tetragonal In<sub>3</sub>CuSb<sub>2</sub>S<sub>2</sub> (P-4m2, #115); HSE06; bulk elastic modulus: 52 GPa
NaAgHgSiTe4 (I-4); PET-OMat-S (machine-learned potential); E<sub>form</sub>: -0.28 eV atom⁻¹